IrTe$_2$ (C2/m), aluminum replacing iridium, under +0.75% of biaxial strain in the (11-20) plane, 25% Al
functional: LDA
near-Fermi-level density of states (DOS, window half-width ≈ 0.4 eV): 0.521 states/eV per atom

orthorhombic NiGe (Pnma)
functional: LDA
near-Fermi-level density of states (DOS, window half-width ≈ 0.4 eV): 0.344 states/eV per atom

ZrMn$_4$Al$_8$ (I4/mmm), gallium replacing aluminum (14-fold site), 6.25% Ga
functional: PBEsol
near-Fermi-level density of states (DOS, window half-width ≈ 0.4 eV): 0.669 states/eV per atom

Fe$_2$ZnGe (P4/mmm)
functional: LDA
near-Fermi-level density of states (DOS, window half-width ≈ 0.4 eV): 1.125 states/eV per atom
spin polarisation in the vicinity of the Fermi level: -52.25 %
largest local magnetic moment (spin contribution): 0.808 Bohr magnetons

In$_2$CTe (R3m), zinc replacing indium (3-fold site), 12.5% Zn
functional: PBE
near-Fermi-level density of states (DOS, window half-width ≈ 0.4 eV): 0.182 states/eV per atom

IrPd (P4/mmm)
functional: PBE
near-Fermi-level density of states (DOS, window half-width ≈ 0.4 eV): 1.383 states/eV per atom
intraband plasma frequency ω$_p$ (isotropic average): 7.433 eV
basal-plane Drude plasma energy ħω_p: 7.517 eV
ω$_p$ ∥ c: 7.261 eV
orientation-averaged ρλ product: 5.008 10⁻¹⁶ Ω m²
ρλ figure of merit for basal-plane transport: 5.065 10⁻¹⁶ Ω m²

NbMoTi$_2$Si$_4$ (Pmm2)
functional: r2SCAN+rVV10
near-Fermi-level density of states (DOS, window half-width ≈ 0.4 eV): 0.464 states/eV per atom

ordered W$_{0.5}$Mo$_{0.5}$N (P3m1), boron replacing nitrogen (site 4 of 4), 1 in 16
functional: r2SCAN+rVV10
near-Fermi-level density of states (DOS, window half-width ≈ 0.4 eV): 0.320 states/eV per atom

BeZrB (P-6m2), Ti substituting for Zr, 1 in 8
functional: PBEsol
near-Fermi-level density of states (DOS, window half-width ≈ 0.4 eV): 0.442 states/eV per atom

Zr$_3$ScN$_4$ (Pm$\bar{3}$m), oxygen replacing nitrogen (next to 2 Sc and 4 Zr), 1 in 16
functional: RPBE
near-Fermi-level density of states (DOS, window half-width ≈ 0.4 eV): 0.306 states/eV per atom

TiNbB$_4$ (P6/mmm), chlorine replacing boron, 1 in 16
functional: PBE
near-Fermi-level density of states (DOS, window half-width ≈ 0.4 eV): 0.316 states/eV per atom

ordered Ge$_{0.5}$SiSn$_{0.5}$C (I$\bar{4}$m2)
functional: r2SCAN
near-Fermi-level density of states (DOS, window half-width ≈ 0.4 eV): 0.105 states/eV per atom

Co$_3$NiSi$_8$ (Pmmm)
functional: r2SCAN
near-Fermi-level density of states (DOS, window half-width ≈ 0.4 eV): 0.249 states/eV per atom

Y$_3$Ni$_2$PdAl$_3$ (P$\bar{6}$)
functional: revPBE
near-Fermi-level density of states (DOS, window half-width ≈ 0.4 eV): 0.710 states/eV per atom

rock-salt TiC, hafnium replacing titanium, 1 in 16
functional: AM05
near-Fermi-level density of states (DOS, window half-width ≈ 0.4 eV): 0.155 states/eV per atom

Co$_3$NiGeSi$_3$ (Pm)
functional: r2SCAN
near-Fermi-level density of states (DOS, window half-width ≈ 0.4 eV): 0.395 states/eV per atom